{"formula": "BGe2V5(321) slab", "sg": "I4/mcm, No. 140", "xc": "r2SCAN", "E_surf [J/m^2]": 2.40}
{"formula": "BW2(103) slab", "sg": "I4/mcm, No. 140", "xc": "r2SCAN", "E_surf [J/m^2]": 3.45}
{"formula": "Gd3O6Y", "sg": "Ia-3, No. 206", "xc": "r2SCAN", "maximum magnetic moment on an individual atom [μ_B]": 6.85, "saturation magnetisation μ_0M_s [T]": 0.00, "energy by which FM order is favored over the best competing order [meV per magnetic atom]": -5}
{"formula": "K2Zn3O4", "sg": "C2/c", "xc": "HSE06", "HSE06 Fermi surface complexity factor for electrons": 1, "HSE06 electron effective mass along the lightest direction [m0]": 0.34, "HSE06 electron effective mass along the heaviest direction [m0]": 0.37, "assured HSE06 conduction-band complexity factor": 0.97, "assured m*_DOS,e (HSE06) [m0]": 0.35, "minimum direct CB1–CB2 splitting near the CBM (HSE06, up to 5 eV) [eV]": 3.10}
{"formula": "Sc5Ga3", "sg": "C2/m", "case": "(111) surface", "xc": "r2SCAN", "work function [eV]": 3.24}
{"formula": "HfZnAl2", "sg": "P4/mmm", "xc": "r2SCAN", "average volume per atom [A^3/atom]": 16.3}
{"formula": "Cr2Ga4O9", "sg": "C2/m, No. 12", "case": "temperature: 300", "xc": "Boltzmann equation in PET-OMat, on a structure that the potential relaxed and DFT didn't", "coherence fraction κC/κL at 300 K (MLIP, BTE) [%]": 4.62, "four-phonon scattering fraction for heat-carrying phonons at 300 K (BTE, MLIP) [%]": 4.1, "phonon MFP at 50% of cumulative κL at 300 K from the Boltzmann transport equation with an MLIP [nm]": 110.9, "κ_lat (a axis, 300 K, MLIP-BTE) [W/(m·K)]": 13.89, "lattice thermal conductivity along the b axis at 300 K from the Boltzmann transport equation with a machine-learning potential [W/(m·K)]": 18.93, "c-axis lattice thermal conductivity at 300 K from the Boltzmann transport equation with a machine-learned potential [W/(m·K)]": 16.37}
{"formula": "CaZrN2", "sg": "R-3m", "xc": "r2SCAN", "bulk elastic modulus [GPa]": 175}
{"formula": "AlCoZr4", "sg": "P4/mcc, No. 124", "case": "spin polarisation off", "xc": "r2SCAN", "density [g/cc]": 6.31, "cohesive energy per atom [eV atom⁻¹]": 5.41, "N(EF) [per eV per atom]": 1.386}
{"formula": "B2MgMnO5", "sg": "P-1, No. 2", "xc": "r2SCAN+U", "shear modulus μ [GPa]": 52, "Young's modulus E [GPa]": 138}
{"formula": "As4BeSn2Zn", "sg": "I-4, No. 82", "xc": "r2SCAN", "net magnetic moment μ [μB/atom]": 0.00}
{"formula": "Fe7W6 mu phase", "xc": "r2SCAN", "density [g/cc]": 14.42, "decomposition energy (negative if stable) [meV per atom]": 129, "cohesive energy per atom [eV atom⁻¹]": 6.06, "N(EF) [per eV per atom]": 0.90}
{"formula": "α-CoI2", "xc": "r2SCAN+rVV10 with the gap of HSE06, with independent particles", "film extinction coefficient at 365 nm": 0.38, "film n at 365 nm": 2.59}
{"formula": "Gd2W2O9", "sg": "P21/c", "xc": "r2SCAN+U", "bulk elastic modulus [GPa]": 133}
{"formula": "La3NS3", "sg": "Pnma, No. 62", "xc": "r2SCAN", "bulk elastic modulus [GPa]": 54}
{"formula": "As4CdGeIn2", "sg": "I-4, No. 82", "xc": "r2SCAN+rVV10", "enthalpy of formation [eV atom⁻¹]": -0.23}